r²SCAN predicts that monoclinic strontium aluminate has a high-frequency dielectric constant ε∞ (r2SCAN) of 2.77.

r²SCAN predicts that CuCdSeI in Pna2_1, #33 has a high-frequency dielectric constant ε∞ (r2SCAN) of 6.79.

r²SCAN gives BaHfN2 in P4/nmm, #129 a high-frequency dielectric constant ε∞ (r2SCAN) of 6.49.

r²SCAN gives LiYTe2 in R-3m, #166 a high-frequency dielectric constant ε∞ (r2SCAN) of 7.33.

r²SCAN gives AgHg2AlTe4 in I-42m, #121 a high-frequency dielectric constant ε∞ (r2SCAN) of 10.67.

r²SCAN predicts that PaCl4F in I4/m, #87 has a high-frequency dielectric constant ε∞ (r2SCAN) of 3.04.

r²SCAN predicts that aluminum niobate in P2/c, #13 has a high-frequency dielectric constant ε∞ (r2SCAN) of 4.63.

r²SCAN gives Ba2OTe in P4/nmm, #129 a high-frequency dielectric constant ε∞ (r2SCAN) of 4.83.

r²SCAN gives Li4TiS4 in I-42m a high-frequency dielectric constant ε∞ (r2SCAN) of 3.91.

r²SCAN predicts that Y2MoO6 in P2/c, #13 has a high-frequency dielectric constant ε∞ (r2SCAN) of 4.81.

r²SCAN gives Ba10Bi7Nb3O30 in P-1, #2 a high-frequency dielectric constant ε∞ (r2SCAN) of 6.51.

r²SCAN predicts that PbCu2SiS4 in P3_221, #154 has a high-frequency dielectric constant ε∞ (r2SCAN) of 8.24.

r²SCAN predicts that Sr5Ta4O15 in P-3c1, #165 has a high-frequency dielectric constant ε∞ (r2SCAN) of 4.20.

r²SCAN predicts that CuAlBr4 in P-42c has a high-frequency dielectric constant ε∞ (r2SCAN) of 3.50.

r²SCAN gives chalcopyrite copper gallium telluride a high-frequency dielectric constant ε∞ (r2SCAN) of 11.53. In experiments on it, the electronic permittivity is 8 (chalcopyrite, from refractive index squared).

r²SCAN predicts that Na3TeF in Pm-3m, #221 has a high-frequency dielectric constant ε∞ (r2SCAN) of 3.70.